Simulation summary

1. orthorhombic Ni$_5$Co$_4$Mn$_3$ [Amm2, #38]: DFT-PBEsol a-axis length 3.452 angstrom, unit-cell edge length b 14.77 angstrom, lattice constant c 4.925 angstrom
2. cubic InZnAgPd [F$\bar{4}$3m, #216]: DFT-r2SCAN a-axis length 6.435 angstrom
3. Cd5HgSe6 [R3]: DFT-r2SCAN a-axis length 7.525 angstrom, lattice constant c 21.28 angstrom
4. InGa3As2Sb2 [Cm]: DFT-r2SCAN a-axis length 14.09 angstrom, unit-cell edge length b 4.258 angstrom, lattice constant c 7.358 angstrom, ∠(a, c) of the conventional cell 99.91 deg
5. hexagonal CuY$_3$Mg$_3$Si$_2$ [P$\bar{6}$2m, #189]: DFT-r2SCAN a-axis length 7.190 angstrom, lattice constant c 4.265 angstrom, theoretical density 3.994 g cm⁻³, average nearest-neighbor distance ⟨d$_{NN}$⟩ 2.837 angstrom, smallest interatomic separation 2.754 angstrom
6. Ca3GeN [Pm-3m], Pb substituting for Ge, 1 in 8: DFT-r2SCAN a-axis length 4.805 angstrom, ⟨d$_{NN}$⟩ (dopant site, 12-fold coordination) 3.462 angstrom, volume change per atom 0.831 %
7. zircon-type LuVO4 [I41/amd], Pd substituting for V, 1 in 6: DFT-r2SCAN a-axis length 7.021 angstrom, lattice constant c 6.284 angstrom, ⟨d$_{NN}$⟩ (dopant site, 4-fold coordination) 1.858 angstrom, volume change per atom 1.249 %
8. orthorhombic Ni$_2$Pt [Cmcm, #63]: DFT-r2SCAN a-axis length 3.614 angstrom, unit-cell edge length b 11.03 angstrom, lattice constant c 3.702 angstrom, theoretical density 14.07 g cm⁻³, average nearest-neighbor distance ⟨d$_{NN}$⟩ 2.536 angstrom, smallest interatomic separation 2.532 angstrom